HSE06 on r2SCAN geometries gives an O atom (bonded to 1 In and 2 Ga; 3.44 Å from the defect) at an O vacancy holding one H (charge -1; as H on metal; the missing O was bonded to 1 In, 2 Ga and 1 Zn; nearest metals Zn at 1.8 Å, Ga at 2.2 Å, Ga at 2.4 Å, In at 2.5 Å and Ga at 2.9 Å) in amorphous InGaZnO₄ (a-InGaZnO₄) (remark: such values missed their lab check; a learned potential made the glass; it may ionize in a larger cell; metals trap two of the electrons, and in HSE06 such forms are almost never as stable as charge +1; includes a lasting rearrangement of the glass) a ¹⁷O QCC (C_Q) of 3.44 MHz.